{"formula": "clean Mo(110) surface", "case": "reaction HfCp2Me2 → Hf(C5H5)2Me* + Me* (HfCp2Me2 = bis(cyclopentadienyl)dimethylhafnium), in-plane cell area 1.12 nm², pressure of the gas 10 Pa", "xc": "transition-state theory on r²SCAN+rVV10", "remark": "this method missed its lab check on sticking probabilities; a higher saddle may lie on the way; a lower path may exist; other bonds change too; the adsorbed molecule has a nearly broken bond; the product can fall back, so it assumes a further step that takes 1 s", "common logarithm of the net per-site reaction rate in s⁻¹ at 150 °C, competition from other reactions ignored": 2.3, "common logarithm of the net per-site reaction rate in s⁻¹ at 250 °C, competition from other reactions ignored": 1.8, "common logarithm of the net per-site reaction rate in s⁻¹ at 350 °C, competition from other reactions ignored": 1.5, "common logarithm of the net per-site reaction rate in s⁻¹ at 450 °C, competition from other reactions ignored": 1.1}
{"formula": "clean Ru(0001) surface", "case": "reaction [C2H5S]* + Ru(tmm)(CO)3 → [C2H5S]Ru(tmm)(CO)2* + CO (Ru(tmm)(CO)3 = tricarbonyl(trimethylenemethane)ruthenium) at a full inhibitor layer of diethyl disulfide (bound by Et2S2 → 2 C2H5S*; 2.5 per nm²), in-plane cell area 1.57 nm², pressure of the gas 10 Pa", "xc": "transition-state theory on rev-vdW-DF2//r²SCAN+rVV10", "remark": "not checked against measurements; from a constrained structure, not a true saddle; the final products' energy is unknown; with estimated vibrations", "common logarithm of the net per-site reaction rate in s⁻¹ at 150 °C, competition from other reactions ignored": -37.1, "common logarithm of the net per-site reaction rate in s⁻¹ at 250 °C, competition from other reactions ignored": -30.2, "common logarithm of the net per-site reaction rate in s⁻¹ at 350 °C, competition from other reactions ignored": -25.6}
{"formula": "pristine (100) surface of TiN", "case": "full inhibitor layer of iodoethane (bound by EtI → C2H5* + I*), in-plane cell area 1.78 nm², areal density of 1.7 molecules/nm²", "xc": "RPBE//r²SCAN+rVV10", "remark": "r2SCAN+rVV10 missed its lab check on layers' densities and losses; its electronic state is in doubt", "reaction energy per molecule, averaged over the layer [eV]": -0.73}
{"formula": "clean tetragonal W2N(001) with a β-Mo2N-type structure", "case": "reaction Ru(tmm)(CO)3 → Ru(tmm)(CO)2* + CO* (Ru(tmm)(CO)3 = tricarbonyl(trimethylenemethane)ruthenium), in-plane cell area 1.46 nm², pressure of the gas 10 Pa", "xc": "transition-state theory on optB88-vdW//r²SCAN+rVV10", "remark": "r2SCAN+rVV10 missed its lab check on sticking probabilities; an unconfirmed saddle; its electronic state is in doubt; the adsorbed molecule has a nearly broken bond; the product can fall back, so it assumes a further step that takes 1 s; the saddle may be that of another motion; the slab has a lower form; with estimated vibrations", "common logarithm of the net per-site reaction rate in s⁻¹ at 150 °C, competition from other reactions ignored": 4.0, "common logarithm of the net per-site reaction rate in s⁻¹ at 250 °C, competition from other reactions ignored": 3.7, "common logarithm of the net per-site reaction rate in s⁻¹ at 350 °C, competition from other reactions ignored": 3.2, "common logarithm of the net per-site reaction rate in s⁻¹ at 450 °C, competition from other reactions ignored": 2.7}
{"formula": "a-SiO2 (4.1 OH/nm²)", "case": "dicarbonyl(cyclopentadienyl)cobalt adsorbed on a full inhibitor layer of bis(dimethylamino)dimethylsilane (bound by SiMe2(NMe2)2 + H* → SiC4H12N* + C2H7N; 2.1 per nm²), less one molecule per cell,, 1.45 nm² surface unit cell", "xc": "transition-state theory on r²SCAN+rVV10", "remark": "not checked against measurements; one patch of a glass that a learned potential made; the reference layer relaxed to a lower form; the slab has a lower form; with estimated vibrations", "activation energy for molecular desorption from the Arrhenius equation at 250 °C [eV]": 0.55, "log10 of the pre-exponential for desorption of the adsorbed molecule without reaction, in s⁻¹, at 250 °C": 17.2, "150 °C rate constant for desorption as the intact molecule, as log10(k/s⁻¹)": 10.6, "250 °C rate constant for desorption as the intact molecule, as log10(k/s⁻¹)": 11.9, "350 °C rate constant for desorption as the intact molecule, as log10(k/s⁻¹)": 12.7}
{"formula": "a-HfO2 (6.7 OH/nm²)", "case": "reaction O-[C3H9Si]* + ZnEt2 → O-ZnEt* + [C3H9Si]Et (ZnEt2 = diethylzinc) at a full inhibitor layer of (dimethylamino)trimethylsilane (bound by SiMe3(NMe2) + H* → SiC3H9* + C2H7N; 2.5 per nm²), less one molecule per cell,, 1.19 nm² surface unit cell", "xc": "r²SCAN+rVV10", "remark": "one patch of a glass that a learned potential made", "net Bader charge of the reacting O atom at the TS [e]": -1.46, "net Bader charge of the reacting Si atom at the TS [e]": 2.89, "net Bader charge of the reacting Zn atom at the TS [e]": 1.05, "net Bader charge of the reacting C atom at the TS [e]": -0.46}
{"formula": "clean W(110) surface", "case": "MoO2Br2 adsorbed on a full inhibitor layer of (dimethylamino)trimethylsilane (bound by SiMe3(NMe2) → SiC5H14N* + ½ H2; 2.0 per nm²), 1.48 nm² surface unit cell", "xc": "optB88-vdW//r²SCAN+rVV10", "remark": "not checked against measurements", "molecular E_ads, negative for exothermic adsorption [eV]": -3.98}
{"formula": "bare Cu(111)", "case": "reaction C2F3O2* + H2O → CF3COOH + OH* at a full inhibitor layer of CF3COOH (bound by CF3COOH → C2O2F3* + ½ H2; 6.1 per nm²), 1.48 nm² cell, gas at 10 Pa", "xc": "transition-state theory on rev-vdW-DF2//r²SCAN+rVV10", "remark": "r2SCAN+rVV10 missed its lab check on layers' densities and losses; includes a rearrangement of the surface", "activation energy of the reaction from the adsorbed state, from the local Arrhenius slope at 250 °C [eV]": 0.69, "lg(k/s⁻¹) for the reaction starting from the adsorbed state, 250 °C": 6.5}
{"formula": "clean Pt(111) surface", "case": "reaction [C6H7N]* + Ru(tmm)(CO)3 → [C6H7N]Ru(tmm)(CO)2* + CO (Ru(tmm)(CO)3 = tricarbonyl(trimethylenemethane)ruthenium) at a full inhibitor layer of aniline (bound by aniline → aniline*; 1.8 per nm²), in-plane cell area 1.67 nm², pressure of the gas 10 Pa", "xc": "transition-state theory on optB88-vdW//r²SCAN+rVV10", "remark": "not checked against measurements; a spectator ligand has slipped on or left its metal; an unconfirmed saddle; the product can fall back, so it assumes a further step that takes 1 s; the separated products may be too high; with estimated vibrations", "common logarithm of the net per-site reaction rate in s⁻¹ at 150 °C, competition from other reactions ignored": -1.0, "common logarithm of the net per-site reaction rate in s⁻¹ at 250 °C, competition from other reactions ignored": -1.2, "common logarithm of the net per-site reaction rate in s⁻¹ at 350 °C, competition from other reactions ignored": -1.9}
{"formula": "amorphous MoO3, OH coverage 4.1 nm⁻² (native MoOx model)", "case": "H2O adsorbed on a full inhibitor layer of acetic acid (bound by AcOH + OH* → C2H3O2* + H2O; 4.1 per nm²), 1.46 nm² surface unit cell", "xc": "r²SCAN+rVV10", "remark": "one patch of a glass that a learned potential made", "shortest distance from the molecule's H to the surface's O [Å]": 2.01, "net molecular charge in the adsorbed state (Bader partitioning) [e]": -0.01}
{"formula": "amorphous Si3N4 film surface with NH2 and NH site densities of 4.3 and 4.3 nm⁻², respectively", "case": "reaction CCTBA → Co2(CO)5(C6H10)* + CO (CCTBA = dicobalt hexacarbonyl tert-butylacetylene), in-plane cell area 1.16 nm², pressure of the gas 10 Pa", "xc": "transition-state theory on optB88-vdW//r²SCAN+rVV10", "remark": "r2SCAN+rVV10 missed its lab check on sticking probabilities; a lower, reacted state exists; its edge-sharing tetrahedra may be unusually reactive; one patch of a glass that a learned potential made; the reference surface relaxed to a lower form; the slab has a lower form", "log10 of the back-reaction rate constant in s⁻¹ at 250 °C": 7.9, "log10 of the reaction probability at 250 °C": -6.2}
{"formula": "a-WO3 with 4.1 OH/nm² (W native oxide model)", "case": "reaction O-H* + MoCl5 → O-MoCl4* + HCl at a full inhibitor layer of ethanol (bound by EtOH + OH* → C2H5O* + H2O; 3.4 per nm²), in-plane cell area 1.46 nm², pressure of the gas 10 Pa", "xc": "transition-state theory on optB88-vdW//r²SCAN+rVV10", "remark": "not checked against measurements; a surface atom is drawn up, over an unknown barrier; from a constrained structure, not a true saddle; one patch of a glass that a learned potential made; the products lie above the transition state; with estimated vibrations", "common logarithm of the net per-site reaction rate in s⁻¹ at 250 °C, competition from other reactions ignored": 4.0, "common logarithm of the net per-site reaction rate in s⁻¹ at 400 °C, competition from other reactions ignored": 3.7, "common logarithm of the net per-site reaction rate in s⁻¹ at 550 °C, competition from other reactions ignored": 3.3}
{"formula": "amorphous Al2O3 with 7.2 OH per nm² after the reaction O-H* + Ru(EtCp)(dmpd) → O-Ru(EtCp)* + Hdmpd", "case": "H2 adsorbed, in-plane cell area 1.11 nm², pressure of the gas 10 Pa", "xc": "transition-state theory on optB88-vdW//r²SCAN+rVV10", "remark": "not checked against measurements; a bond of the adsorbed molecule is much longer than in the gas; one patch of a glass that a learned potential made; the slab has a lower form", "log10 of the equilibrium fractional coverage by the intact molecule at 250 °C, ignoring reactions": -10.4}
{"formula": "pristine (110) surface of NiAl", "case": "bis(ethylcyclopentadienyl)ruthenium adsorbed, 0.92 nm² surface unit cell", "xc": "r²SCAN+rVV10", "remark": "crowded by its periodic images", "shortest distance from the molecule's H to the surface's Ni [Å]": 2.37, "net molecular charge in the adsorbed state (Bader partitioning) [e]": -0.06}
{"formula": "a-Ta2O5 (4.7 OH/nm²)", "case": "reaction O-H* + MoCp2H2 → O-MoH2(C5H5)* + CpH (MoCp2H2 = bis(cyclopentadienyl)dihydridomolybdenum), in-plane cell area 1.27 nm², pressure of the gas 10 Pa", "xc": "transition-state theory on r²SCAN+rVV10", "remark": "this method missed its lab check on sticking probabilities; one patch of a glass that a learned potential made; the slab has a lower form; with estimated vibrations", "common logarithm of the net per-site reaction rate in s⁻¹ at 150 °C, competition from other reactions ignored": -10.8, "common logarithm of the net per-site reaction rate in s⁻¹ at 250 °C, competition from other reactions ignored": -8.1, "common logarithm of the net per-site reaction rate in s⁻¹ at 350 °C, competition from other reactions ignored": -6.9, "common logarithm of the net per-site reaction rate in s⁻¹ at 450 °C, competition from other reactions ignored": -6.0}
{"formula": "OH-terminated hexagonal La2O3(0001) at a coverage of 10.0 OH nm⁻²", "case": "reaction [C6H6N]* + MoO2Cl2 → Cl* + [C6H6N]MoO2Cl at a full inhibitor layer of aniline (bound by aniline + OH* → C6H6N* + H2O; 3.3 per nm²), less one molecule per cell,, 1.20 nm² surface unit cell", "xc": "optB88-vdW//r²SCAN+rVV10", "remark": "not checked against measurements; the slab has a lower form; the surface has many forms, and lower ones may exist", "ΔE_rxn (separated reactants → separated products) [eV]": -0.78}
{"formula": "disordered RuO2 layer on Ru(0001), with 3.8 OH per nm² (a model of ruthenium's native oxide)", "case": "MoCl5 adsorbed on a full inhibitor layer of aniline (bound by aniline + OH* → C6H6N* + H2O; 3.8 per nm²), 1.57 nm² surface unit cell", "xc": "r²SCAN+rVV10", "remark": "not checked against measurements; one patch of a glass that a learned potential made; the adsorbed precursor is ionized, so this holds only at about one per cell", "molecular E_ads, negative for exothermic adsorption [eV]": -1.12}
{"formula": "Si(110), with one H on each top Si atom", "case": "reaction Ru(dmbd)(CO)3 → Ru(dmbd)(CO)2* + CO (Ru(dmbd)(CO)3 = tricarbonyl(2,3-dimethylbutadiene)ruthenium), 1.25 nm² cell", "xc": "optB88-vdW//r²SCAN+rVV10", "remark": "not checked against measurements", "reaction energy from the separated reactants to the adsorbed products [eV]": 0.55, "ΔE_rxn (separated reactants → separated products) [eV]": 0.75, "desorption energy of the gaseous by-product [eV]": 0.20}
{"formula": "clean Ir(111) surface", "case": "MoO2Cl2 adsorbed on a full inhibitor layer of aniline (bound by aniline → aniline*; 1.3 per nm²), 1.59 nm² surface unit cell", "xc": "transition-state theory on r²SCAN+rVV10", "remark": "not checked against measurements; with estimated vibrations", "activation energy for molecular desorption from the Arrhenius equation at 400 °C [eV]": 2.78, "log10 of the pre-exponential for desorption of the adsorbed molecule without reaction, in s⁻¹, at 400 °C": 17.9, "250 °C rate constant for desorption as the intact molecule, as log10(k/s⁻¹)": -8.9, "400 °C rate constant for desorption as the intact molecule, as log10(k/s⁻¹)": -2.9, "550 °C rate constant for desorption as the intact molecule, as log10(k/s⁻¹)": 0.9}
{"formula": "native cobalt oxide, modelled as wurtzite CoO(0001) with 5.7 bridging OH/nm²", "case": "tetrakis(dimethylamido)hafnium adsorbed on a full inhibitor layer of ethanol (bound by EtOH + OH* → C2H5O* + H2O; 5.7 per nm²), in-plane cell area 1.40 nm², pressure of the gas 10 Pa", "xc": "transition-state theory on HSE06-D3(BJ)//r²SCAN+rVV10", "remark": "not checked against measurements; with estimated vibrations", "log10 of the equilibrium fractional coverage by the intact molecule at 250 °C, ignoring reactions": -9.5}
{"formula": "bare c-TaN(100) (distorted)", "case": "ethanol adsorbed, 1.54 nm² surface unit cell", "xc": "transition-state theory on r²SCAN+rVV10", "remark": "not checked against measurements; a structure isn't fully relaxed; the ideal slab's distortion is peculiar to this cell", "activation energy for molecular desorption from the Arrhenius equation at 250 °C [eV]": 1.19, "log10 of the pre-exponential for desorption of the adsorbed molecule without reaction, in s⁻¹, at 250 °C": 17.0, "150 °C rate constant for desorption as the intact molecule, as log10(k/s⁻¹)": 2.7, "250 °C rate constant for desorption as the intact molecule, as log10(k/s⁻¹)": 5.5, "350 °C rate constant for desorption as the intact molecule, as log10(k/s⁻¹)": 7.3, "450 °C rate constant for desorption as the intact molecule, as log10(k/s⁻¹)": 8.6}